formula  space group  case  method  remark  ⁹¹Zr principal hyperfine coupling constant of smallest magnitude [MHz]  intermediate-magnitude principal value of the ⁹¹Zr hyperfine tensor [MHz]  zirconium-91 principal hyperfine coupling (largest in magnitude) [MHz]
monoclinic ZrO2  P2_1/c  C_O–Y_Zr center, charge +2, spin 1/2, on the O site with 3 Zr at a mean 2.09 Å, about C1 symmetry, nucleus: Zr with 7 O at 2.10 to 2.23 Å, 2.93 Å from the atom with the most spin  HSE06  the isotropic part is numerically unsure by about 3 MHz; the isotropic part lacks core polarization  -8.54  -8.72  -15.2
ordered Hf0.5Zr0.5O2  Pc  Ga_Hf–v_O center, polar orthorhombic phase, Hf and Zr in alternate (001) planes, charge 0, spin 1/2, on the O site with 2 Hf and 1 Zr at a mean 2.11 Å, about C1 symmetry, nucleus: Zr with 6 O at 2.01 to 2.19 Å, 3.98 Å from the atom with the most spin  HSE06  this charge is never the stable one; the isotropic part is numerically unsure by about 3 MHz; the isotropic part lacks core polarization  -13.5  -14.3  -23.3
α-Al2O3  R-3c  Hf_Al–Zr_Al center, charge -1, spin 1/2, about C1 symmetry, nucleus: Zr with 6 O at 2.08 to 2.23 Å, part of the defect and with the most spin  HSE06  hardly checked against measurements for such a metal; much of the isotropic part may be the PAW potential's error; the isotropic part is numerically unsure by about 3 MHz; the orbital term is left out, and may be large; the isotropic part lacks core polarization  5.41  24.8  52.4
quartz (SiO2)  P3_221  Hf_Si–Zr_Si center, charge -1, spin 1/2, about C1 symmetry, nucleus: Zr with 4 O at 1.97 to 2.00 Å, part of the defect and with the most spin  HSE06  hardly checked against measurements for such a metal; a lower, rearranged state exists; much of the isotropic part may be the PAW potential's error; the isotropic part is numerically unsure by about 3 MHz; the orbital term is left out, and may be large; the isotropic part lacks core polarization  -201  -211  -243